Computed values

the Bethe-Salpeter equation for an X-ray absorption spectrum (on r²SCAN's bands) run on K₂BF₆H (R3m) finished: cross-section at the first peak of the B K edge by the Bethe-Salpeter equation = 21.966 Mb
the Bethe-Salpeter equation for an X-ray absorption spectrum (on r²SCAN's bands) run on Rb₂BF₆H (R3m) finished: cross-section at the first peak of the B K edge by the Bethe-Salpeter equation = 17.804 Mb